gas-phase ion-pair formation e⁻ + MoCl4(PMe3) → MoCl4⁻ + PMe3⁺ + e⁻ by r²SCAN-D4//ωB97X-D3(BJ) (remark: not checked against measurements) -> thermodynamic threshold energy at 0 K 6.40 eV
the gas-phase dissociative ionization e⁻ + GaH(NH2) → Ga(NH2)⁺ + H + 2 e⁻ by ωB97M-V//ωB97X-D3(BJ) (remark: not checked against measurements) -> thermodynamic threshold energy at 0 K 9.74 eV
InF + H⁺ + 2e⁻ channel in the electron ionization of gas-phase InHF by ωB97M-V//ωB97X-D3(BJ) (remark: not checked against measurements) -> thermodynamic threshold energy at 0 K 14.17 eV
formation of the ZrH3⁺/SH⁻ ion pair in electron collisions with free ZrH3(SH) molecules by CCSD(T)//ωB97X-D3(BJ) (remark: not checked against measurements) -> thermodynamic threshold energy at 0 K 9.23 eV
gas-phase dissociative electron attachment e⁻ + Zn(CH2SiMe3)Cl → Zn(CH2SiMe3)⁻ + Cl by B2GP-PLYP-D3(BJ)//ωB97X-D3(BJ) (remark: not checked against measurements) -> thermodynamic threshold energy at 0 K 3.56 eV
ion-pair dissociation of gaseous NiF into Ni⁺ and F⁻ by electron impact by PBE0-D3(BJ)//ωB97X-D3(BJ) (remark: not checked against measurements) -> thermodynamic threshold energy at 0 K 8.75 eV
gas-phase dissociative electron attachment e⁻ + Rh(allyl)(CO)2 → Rh(allyl)(CO)⁻ + CO by PBE0-D3(BJ)//ωB97X-D3(BJ) (remark: not checked against measurements) -> thermodynamic threshold energy at 0 K 1.13 eV
the gas-phase dissociative ionization e⁻ + MoOF → MoO + F⁺ + 2 e⁻ by ωB97M-V//ωB97X-D3(BJ) (remark: not checked against measurements) -> thermodynamic threshold energy at 0 K 23.44 eV
gas-phase dissociative electron attachment e⁻ + SiMe3(iPr) → SiMe3 + iPr⁻ by r²SCAN-D4//ωB97X-D3(BJ) (remark: not checked against measurements) -> thermodynamic threshold energy at 0 K 3.64 eV
dissociative electron attachment to gas-phase SiFBr3 yielding Br⁻ and SiFBr2 by B2GP-PLYP-D3(BJ)//ωB97X-D3(BJ) (remark: not checked against measurements) -> thermodynamic threshold energy at 0 K 0.64 eV
the gas-phase dissociative ionization e⁻ + AsH(NH2) → As(NH2) + H⁺ + 2 e⁻ by r²SCAN-D4//ωB97X-D3(BJ) (remark: not checked against measurements; a ground state's spin is unsure) -> thermodynamic threshold energy at 0 K 16.49 eV
dissociative electron attachment to gas-phase TiCl(NH2)3 yielding Cl⁻ and Ti(NH2)3 by ωB97M-V//ωB97X-D3(BJ) (remark: not checked against measurements) -> thermodynamic threshold energy at 0 K 0.79 eV
gas-phase dissociative ionization e⁻ + SnMe4 → SnMe3 + CH3⁺ + 2 e⁻ by PBE0-D3(BJ)//ωB97X-D3(BJ) (remark: not checked against measurements) -> thermodynamic threshold energy at 0 K 12.89 eV
gas-phase dissociative ionization e⁻ + FeCp → Fe⁺ + Cp + 2 e⁻ by ωB97M-V//ωB97X-D3(BJ) (remark: not checked against measurements; a ground state's spin is unsure) -> thermodynamic threshold energy at 0 K 10.41 eV
gas-phase EI fragmentation CCl2I2 + e⁻ → [CClI2]⁺ + Cl + 2e⁻ by PBE0-D3(BJ)//ωB97X-D3(BJ) -> thermodynamic threshold energy at 0 K 10.38 eV
gas-phase dissociative ionization e⁻ + InMeEt → InEt⁺ + CH3 + 2 e⁻ by ωB97M-V//ωB97X-D3(BJ) (remark: not checked against measurements) -> thermodynamic threshold energy at 0 K 8.13 eV
the gas-phase dissociative electron attachment e⁻ + NiHF → NiH⁻ + F by CCSD(T)//ωB97X-D3(BJ) (remark: not checked against measurements; a ground state's spin is unsure) -> thermodynamic threshold energy at 0 K 3.95 eV
the gas-phase dissociative electron attachment e⁻ + IrI4 → IrI3 + I⁻ by CCSD(T)//ωB97X-D3(BJ) (remark: not checked against measurements; a ground state's spin is unsure) -> thermodynamic threshold energy at 0 K -1.14 eV
gas-phase EI fragmentation CoS2 + e⁻ → [CoS]⁺ + S + 2e⁻ by B2GP-PLYP-D3(BJ)//ωB97X-D3(BJ) (remark: not checked against measurements; a ground state's spin is unsure) -> thermodynamic threshold energy at 0 K 10.39 eV
gas-phase ion-pair formation e⁻ + acnac → CH3NCCHC(O)CH3⁺ + CH3⁻ + e⁻, parent molecule: the neutral radical of the 4-methylamino-3-penten-2-onato ligand by PBE0-D3(BJ)//ωB97X-D3(BJ) (remark: not checked against measurements) -> thermodynamic threshold energy at 0 K 9.79 eV
gas-phase dissociative electron attachment e⁻ + GeH2(NHMe2) → GeH(NHMe2) + H⁻ by r²SCAN-D4//ωB97X-D3(BJ) (remark: not checked against measurements) -> thermodynamic threshold energy at 0 K 2.28 eV
SnCl + Br⁺ + 2e⁻ channel in the electron ionization of gas-phase SnClBr by B2GP-PLYP-D3(BJ)//ωB97X-D3(BJ) (remark: not checked against measurements) -> thermodynamic threshold energy at 0 K 15.06 eV
gas-phase dissociative ionization e⁻ + TiF4(PMe3) → TiF3(PMe3) + F⁺ + 2 e⁻ by r²SCAN-D4//ωB97X-D3(BJ) (remark: not checked against measurements) -> thermodynamic threshold energy at 0 K 23.23 eV
the gas-phase dissociative electron attachment e⁻ + Mo(O)Me → MoMe⁻ + O by B2GP-PLYP-D3(BJ)//ωB97X-D3(BJ) (remark: not checked against measurements; spin-contaminated) -> thermodynamic threshold energy at 0 K 5.78 eV
the gas-phase dissociative electron attachment e⁻ + Co(SiCl3)(CO)4 → Co(SiCl3)(CO)3⁻ + CO by ωB97M-V//ωB97X-D3(BJ) (remark: not checked against measurements; the double hybrid and the other functionals disagree) -> thermodynamic threshold energy at 0 K -1.44 eV
gas-phase ion-pair formation e⁻ + MoO2(OiPr) → MoO(OiPr)⁺ + O⁻ + e⁻ by PBE0-D3(BJ)//ωB97X-D3(BJ) (remark: not checked against measurements) -> thermodynamic threshold energy at 0 K 12.31 eV
CHF + Cl⁺ + 2e⁻ channel in the electron ionization of gas-phase CHFCl by ωB97M-V//ωB97X-D3(BJ) (remark: not checked against measurements) -> thermodynamic threshold energy at 0 K 16.41 eV
the gas-phase dissociative ionization e⁻ + CHCl → CH⁺ + Cl + 2 e⁻ by PBE0-D3(BJ)//ωB97X-D3(BJ) (remark: a ground state's spin is unsure) -> thermodynamic threshold energy at 0 K 15.11 eV
gas-phase dissociative electron attachment e⁻ + Ti(OMe) → Ti⁻ + OCH3 by CCSD(T)//ωB97X-D3(BJ) (remark: not checked against measurements; a ground state's spin is unsure) -> thermodynamic threshold energy at 0 K 3.99 eV
SiFBr + O⁺ + 2e⁻ channel in the electron ionization of gas-phase SiOFBr by CCSD(T)//ωB97X-D3(BJ) (remark: not checked against measurements) -> thermodynamic threshold energy at 0 K 18.91 eV
the gas-phase dissociative electron attachment e⁻ + W(NH2)3 → W(NH2)2 + NH2⁻ by CCSD(T)//ωB97X-D3(BJ) (remark: not checked against measurements; a ground state's spin is unsure) -> thermodynamic threshold energy at 0 K 3.36 eV
gas-phase EI fragmentation AsFBr + e⁻ → [AsBr]⁺ + F + 2e⁻ by r²SCAN-D4//ωB97X-D3(BJ) (remark: not checked against measurements) -> thermodynamic threshold energy at 0 K 13.18 eV